Task: estimate the PBEsol+DMFT result for tetragonal IrCoAl2 (space group #123).
Answer: largest local d moment surviving at long times in the paramagnet 0.239 Bohr magnetons, instantaneous d-shell moment (maximum over sites) 1.346 Bohr magnetons and mass enhancement factor 1.503

Q: What does PBEsol+DMFT give for epsilon-CoSi?
A: The largest local d moment surviving at long times in the paramagnet is 0.048 Bohr magnetons, the instantaneous d-shell moment (maximum over sites) is 1.314 Bohr magnetons and the mass enhancement factor is 1.276.

Task: estimate the PBEsol+DMFT result for orthorhombic V2NbWTe8 (space group #25).
Answer: largest local d moment surviving at long times in the paramagnet 0.920 Bohr magnetons, instantaneous d-shell moment (maximum over sites) 2.071 Bohr magnetons and mass enhancement factor 1.744

Task: estimate the PBEsol+DMFT result for Fe substituting for Zn (site 1 of 2) in MgCd3Zn2O6 (space group Pm) (1 in 4).
Answer: largest local d moment surviving at long times in the paramagnet 4.763 Bohr magnetons and instantaneous d-shell moment (maximum over sites) 4.786 Bohr magnetons

Q: What does PBEsol+DMFT give for V2CrCo (space group P4/mmm)?
A: The largest local d moment surviving at long times in the paramagnet is 0.466 Bohr magnetons, the instantaneous d-shell moment (maximum over sites) is 1.891 Bohr magnetons and the mass enhancement factor is 1.517.

Q: What does PBEsol+DMFT give for Cu at the Ag position (Cu_Ag) (site 2 of 2) in monoclinic Sc3PdAg3O8 (space group #12) (1 in 6)?
A: The largest local d moment surviving at long times in the paramagnet is 0.033 Bohr magnetons and the instantaneous d-shell moment (maximum over sites) is 1.118 Bohr magnetons.

Task: estimate the PBEsol+DMFT result for Fe2CrCSn (space group P4/mmm).
Answer: largest local d moment surviving at long times in the paramagnet 1.233 Bohr magnetons and instantaneous d-shell moment (maximum over sites) 2.281 Bohr magnetons

Q: What does PBEsol+DMFT give for a rhombohedral Mg4Rh2PtAu(10-10) slab (space group #166) (3.8 Å film)?
A: The largest local d moment surviving at long times in the paramagnet is 0.095 Bohr magnetons, the instantaneous d-shell moment (maximum over sites) is 0.985 Bohr magnetons and the mass enhancement factor is 1.101.

Q: What does PBEsol+DMFT give for Sn at the Cr position (Sn_Cr) in AlB2-type CrB2 (12.5% Sn)?
A: The largest local d moment surviving at long times in the paramagnet is 1.551 Bohr magnetons and the instantaneous d-shell moment (maximum over sites) is 2.404 Bohr magnetons.

Q: What does PBEsol+DMFT give for HfFePtAl (space group F-43m)?
A: The largest local d moment surviving at long times in the paramagnet is 1.198 Bohr magnetons and the instantaneous d-shell moment (maximum over sites) is 1.938 Bohr magnetons.

Q: What does PBEsol+DMFT give for Sr substituting for Rb in Rb2NiCl5 (space group I4mm) (1 in 8)?
A: The largest local d moment surviving at long times in the paramagnet is 1.576 Bohr magnetons and the instantaneous d-shell moment (maximum over sites) is 1.720 Bohr magnetons.

Task: estimate the PBEsol+DMFT result for orthorhombic Ti4C3O (space group #65).
Answer: largest local d moment surviving at long times in the paramagnet 0.068 Bohr magnetons and instantaneous d-shell moment (maximum over sites) 1.501 Bohr magnetons